- A15 niobium-tin: optB88-vdW magnetic moment 0.0 μB/atom